First-principles data

Q: What does LAK on r2SCAN geometries give for an O atom (bonded to 2 In and 2 Zn; 2.89 Å from the defect) at interstitial H (charge +1; as a hydroxyl; nearest metals In at 2.6 Å, In at 2.7 Å, Zn at 3.0 Å, Zn at 3.6 Å and Zn at 3.8 Å) in a-InGaZnO4 (low density, 4.75 g/cc) (remark: such values missed their lab check; a learned potential made the glass)?
A: The oxygen-17 quadrupolar coupling C_Q is 2.34 MHz.